r2SCAN+rVV10 gives perovskite BaZrO3 with 1 La for Ba and 1 Li for Ba in 8 formula units (lowest arrangement found, stress-free, space group Pm, pseudocubic axes a ≤ b ≤ c) (remark: not checked against measurements; includes local shifts around the defects) an average polar displacement of Zr along a of 0.000 Å, an average Zr polar off-centering along b of 0.016 Å and a mean Zr polar displacement along the c axis of 0.028 Å.
DFT-PBEsol predicts that Zn-doped SrZrO<sub>3</sub> perovskite (1 Zn replacing Sr per 8 f.u.) (zero-stress equilibrium, Pm structure, pseudocubic a ≤ b ≤ c) (remark: not checked against measurements; includes local shifts around the defects) has an average polar displacement of Zr along a of 0.026 Å, an average Zr polar off-centering along b of 0.000 Å and a mean Zr polar displacement along the c axis of 0.063 Å.